Simulation summary

formula & case & method & bond length of the newly formed O–Hf bond in the product state [Å] & bond length of the newly formed H–O bond in the product state [Å] \\
\hline
unmodified (-111) face of monoclinic-phase HfO$_2$ & ligand transfer O* + Hacnac → O-H* + acnac* (acnac = 4-iminopent-2-en-2-olate), which hands acnac to a top Hf atom (originally bonded to 6 O), cell area 1.31 nm² & r2SCAN+rVV10 & 2.20 & 0.96 \\